First-principles data

## amorphous Al₂O₃ surface with an OH density of 7.2 nm⁻², reaction PH3 → PH2* + H* (with the H going to the surface's O), 1.11 nm² periodic slab model
r2SCAN+rVV10 results
remark: this method missed its lab check on barriers; includes a surface proton's move; one patch of a glass that a learned potential made; other bonds change too; the slab has a lower form
activation barrier from the adsorbed state: 1.32 eV

## Cu2O (Pn-3m), In migration by the interstitial mechanism, path: the lowest for long-range travel, charge +1
hybrid DFT (HSE06) results
remark: not checked against measurements
activation barrier for hopping: 0.62 eV

## gas-phase dissociative electron attachment e⁻ + Hf(OtBu)3 → Hf(OtBu)2 + OtBu⁻
PBE0-D3(BJ)//ωB97X-D3(BJ) results
remark: not checked against measurements
thermochemical threshold at 0 K: 3.30 eV

## amorphous Ta₂O₅ with 4.7 OH groups per square nanometer and surface-bound MoCl₄ and Cl from MoCl₅ dissociation (one surface oxygen atom abstracted by the molybdenum atom in the relaxed product), H2 adsorbed, 1.27 nm² periodic slab model
transition-state theory on optB88-vdW//r2SCAN+rVV10 results
remark: not checked against measurements; one patch of a glass that a learned potential made; the precursor's own reaction is doubtful; the reference surface relaxed to a lower form; the slab has a lower form
Arrhenius E_des for intact molecular desorption at 250 °C: 0.04 eV
decadic logarithm of the molecular desorption rate constant in s⁻¹ at 150 °C: 12.1
decadic logarithm of the molecular desorption rate constant in s⁻¹ at 250 °C: 12.2
decadic logarithm of the molecular desorption rate constant in s⁻¹ at 350 °C: 12.3
decadic logarithm of the molecular desorption rate constant in s⁻¹ at 450 °C: 12.3

## bond-breaking step that turns adsorbed NH₂N into adsorbed NHN plus hydrogen adatom on N/Ti-terminated TiN(100)
harmonic transition-state theory on RPBE//rev-vdW-DF2 results
log10 k_fwd (s⁻¹) at 200 °C: 2.7
log10 k_fwd (s⁻¹) at 300 °C: 4.4
log10 k_fwd (s⁻¹) at 400 °C: 5.7
log10 of the reverse rate constant in s⁻¹ at 300 °C, per site at unit coverages: 5.2

## zinc-blende SiGe, interstitial germanium (Geᵢ), an ordered alloy, charge +1, spin 1/2, about Cs symmetry, nucleus: Si with 4 Ge at 2.40 to 2.41 Å, 4.58 Å from the atom with the most spin, mean of 2 alike
PBEsol on HSE06 geometries results
remark: this charge is never the stable one; the isotropic part lacks core polarization
²⁹Si isotropic hyperfine coupling constant: -58.9 MHz
axial component b of the ²⁹Si hyperfine tensor (A∥ = a + 2b): -1.89 MHz

## bare Ru(0001) surface, H2O adsorbed on a full inhibitor layer of 3-hexyne (bound by hexyne → C6H9* + ½ H2; 3.2 per nm²), A = 1.57 nm², P = 10 Pa
transition-state theory on rev-vdW-DF2//r2SCAN+rVV10 results
remark: r2SCAN+rVV10 missed its lab check on layers' densities and losses
log10 of the equilibrium fractional coverage of the molecular (non-dissociated) precursor state at 250 °C, ignoring its reactions: -10.6

## amorphous multicomponent oxide with In, Ga and Zn cations in a mole ratio of 4:2:3, O atom (neighbours Ga at 1.87 Å (which has 4 O), In at 2.13 Å (4 O), In at 2.16 Å (5 O); 2.76 Å from the defect) at an O vacancy (charge 0; the missing O was bonded to 1 In, 1 Ga and 2 Zn; nearest metals Ga at 1.7 Å, Zn at 1.9 Å, Zn at 2.0 Å, In at 2.9 Å and Ga at 3.2 Å), broadened by 1 eV, energy scale aligned to the experimental peak of ZnO
r2SCAN with a full core hole results
remark: not checked against measurements; a learned potential made the glass
X-ray absorption cross-section σ at O K-edge peak 1 of 3: 0.90 Mb
cross section at the 2nd of 3 maxima in the O K-edge NEXAFS: 0.64 Mb
O K-edge NEXAFS cross section at the 3rd of 3 maxima: 0.82 Mb

## amorphous Ga-Zn oxide (Ga:Zn = 2:1), O atom (neighbours Ga at 1.90 Å (which has 4 O), Ga at 1.94 Å (3 O), Zn at 1.97 Å (4 O), Zn at 2.12 Å (4 O); 2.9 Å from the defect) at interstitial H (charge -1; as H on metal; nearest metals Ga at 1.6 Å, Ga at 1.9 Å, Ga at 2.6 Å, Zn at 2.7 Å and Zn at 3.2 Å)
LAK ΔSCF on r2SCAN geometries results
remark: not checked against measurements; a learned potential made the glass; usually not the lowest form at this charge; without the cell's charged background, about 0.2 eV higher per unit of positive charge
O 1s BE shift vs. mean O BE of the defect-free film: 0.33 eV

## Langmuir–Hinshelwood step cyclo[C(C)CHCHCHCH](a) + O(a) → cyclo[C(C)CCHCHCH](a) + OH(a) over Rh(211)
rev-vdW-DF2 results
remark: not checked against measurements
ΔE of reaction with adsorbates at infinite separation: 0.15 eV

## low-density amorphous structure of InGaZnO₄ at 4.75 grams per cubic centimetre, O atom (bonded to 1 In, 1 Ga and 2 Zn at 1.88 to 2.29 Å), sample 1, generated by quenching, no defect introduced
LAK on r2SCAN geometries results
remark: such values missed their lab check; a learned potential made the glass
C_Q (e²qQ/h) of ¹⁷O: -3.16 MHz

## bare Ir(111) surface, reaction Et* + H* → C2H6 (ligand's removal by adsorbed hydrogen; following C2H6 → Et* + H*), 1.02 nm² simulation cell
transition-state theory on rev-vdW-DF2//r2SCAN+rVV10 results
remark: not checked against measurements
log10 k (k in s⁻¹) at 100 °C: 4.8
log10 k (k in s⁻¹) at 200 °C: 6.6
log10 k (k in s⁻¹) at 300 °C: 7.8
log10 k (k in s⁻¹) at 400 °C: 8.6

## H_i near the SiO₂/4H-SiC interface, polar (0001) and (000-1) faces, 1.6 Å into the amorphous SiO2 from interface 1, the Si face, (0001), of 4H-SiC against SiO2, bonded to 1 O at charge +1, bonded to 1 Si at charge -1
TASK results
remark: one site in one model; one charge is only metastable; the H stays a proton, with its electrons on the stack's own atoms; the same calculation in HSE06 missed its lab check
thermodynamic transition level ε(+1/0) relative to the 4H-SiC valence band maximum: 3.05 eV

## reaction Mo(CH2CHCH2)4(g) + NH3(g) → Mo(s) + 11/3 CH3CHCH2(g) + HCN(g)
ωB97M(2) with measured sublimation enthalpies results
remark: the same calculation in ωB97M-V missed its lab check
Δ_rH(298 K): -0.44 eV

## Mo(OH)_ads → Mo_ads + OH_ads step on Si-terminated MoSi₂(112) with the tetragonal structure
RPBE//rev-vdW-DF2 results
remark: the saddle is mainly another motion than the bond's breaking
barrier height from the adsorbed reactant to the transition state: 1.48 eV

## In-Zn-O in the amorphous phase (In:Zn at. ratio 1:1), O vacancy holding two H (charge +1; as two H on metals; the missing O was bonded to 2 In and 1 Zn; nearest metals Zn at 1.8 Å, In at 2.1 Å, In at 2.2 Å, In at 3.2 Å and In at 3.4 Å)
DFT (r2SCAN) results
remark: not checked against measurements; a learned potential made the glass; the structure isn't a minimum in HSE06; this form is never the stable one in HSE06
second-moment width √M_2 of the full In, Ga and H ESR hyperfine envelope: 14.1 mT
root-mean-square width of the entire electron spin resonance spectrum arising from indium, gallium and hydrogen hyperfine interactions (neglecting the nucleus that broadens it most): 10.5 mT
PR_spin (fraction of cell, ≈160 atoms): 0.090